Computed values

Calculations on an In atom (bonded to 6 O; 3.93 Å from the defect) at interstitial H (charge -1; as a hydroxyl; nearest metals Ga at 2.5 Å, Zn at 2.5 Å, Zn at 2.6 Å, Ga at 2.7 Å and In at 2.9 Å) in a-InGaZnO (In:Ga:Zn = 1:3:2) with HSE06 on r2SCAN geometries (remark: such values missed their lab check, which had only other elements; a learned potential made the glass; metals trap two of the electrons, and in HSE06 such forms are almost never as stable as charge +1; includes a lasting rearrangement of the glass) yield a ¹¹⁵In nuclear quadrupole coupling constant (C_Q) of -81 MHz.
Calculations on random vacancies on the Si sublattice of vanadium disilicide (space group P6_222) (5% of Si sites or 3.2 defects per 100 total sites, initial magnetic moments parallel) with LDA on PBEsol geometries yield a mean absolute local magnetic moment of 0.00 μB and a largest local magnetic moment magnitude of 0.00 μB.
Calculations on vacancy-mediated Ca diffusion in Ti2AlC (space group P6_3/mmc) (occupying the Al lattice site, associated with a missing Al atom) with DFT (r2SCAN) (remark: a structure wasn't relaxed in its final electronic state) yield a Bader charge of Ca in the lowest-energy configuration of 0.98 e, a magnetic moment of Ca in the lowest-energy state of 0 μB, a ground-state relaxation volume of 10.1 Å^3, a d_min(Ca-Ti) in the lowest-energy configuration of 2.91 Å and a d_min(Ca-Al) in the lowest-energy configuration of 3.13 Å.
Calculations on the second intermediate in the aqueous cleavage of the Si-N bond of Si(NHSiH3)2F-NHSiH3 (a cluster model of silicon nitride) by water (helped by acetic acid) (3 further explicit waters, etchant at 1 mol/L, associative path; at this point: adduct) with B3LYP-D4/C-PCM yield a distance between the central Si and the leaving N of 1.859 Å, a new-bond length d(Si–O) of 1.851 Å and an angle between the newly formed bond and the leaving-group bond of 89 °.
With DFT (r2SCAN), we obtain for Sc-doped antipolar orthorhombic Pbca ZrO2 with 12.5% Sc on the cation sites and 3.12% charge-compensating O vacancies on the O sites (in-plane cell vectors of the polar phase's (001) plane scaled by -2% biaxial strain, own orientation of lowest energy, one special quasi-random Zr28Sc4O62 cell) (remark: not checked against measurements) a short lattice constant of the pseudocubic cell of 4.972 Å, an intermediate pseudocubic lattice constant of 5.146 Å and a maximum pseudocubic lattice parameter of 5.258 Å.
With RPBE//rev-vdW-DF2, we obtain for Ir(acac)(CO)2* → Ir(acac)(CO)* + CO* on Ir(211)/NH (7.7 NH per nm²) (1.82 nm² cell, acac: acetylacetonate) (remark: it may split as it lands; the barrier may be far too high, as the path may not begin at the reactant's lowest pose; the surface itself rearranges; the layer rearranges into a higher form than its reference, and a lower one may exist; the reactant is unbound in this method, so this means little) an Ea from the adsorbed reactant of 0.66 eV.
Calculations on the Y–C complex (Y_Al–C_N) in wurtzite aluminum nitride (space group P6_3mc) (charge 0, spin 1/2, about C3v symmetry, nucleus: Al with 4 N at 1.90 to 1.92 Å, 2.73 Å from the atom with the most spin) with hybrid DFT (HSE06) yield an aluminum-27 nuclear quadrupole coupling eQV_zz/h of 2.96 MHz, an EFG asymmetry (Vxx − Vyy)/Vzz of 0.00, a spin density integrated over the atom's Voronoi cell of 0.006 electrons, a site-projected net spin of s character (PAW sphere) of -0.001 electrons, a p contribution to the site's PAW-sphere spin magnetisation of -0.003 electrons and a d contribution to the site's PAW-sphere spin magnetisation of 0.002 electrons.
With DD-r2SCAN, we obtain for Au on Si's site next to Bi on Si's site in diamond cubic Si (space group Fd-3m) (net spin 3 μB at charge +1 and 2 μB at charge 0, in a metastable form at charge 0) (remark: the spin is unsure) a generalised configuration coordinate offset ΔQ between the +1 and 0 charge states of 2.01 amu^½ Å and a peak atomic displacement for the +1/0 charge-state pair of 0.09 Å.